DFT results

formula; symmetry; theory; me* [mₑ]
tetragonal CsAgC2; P4/mmm, No. 123; HSE06 hybrid DFT; 0.48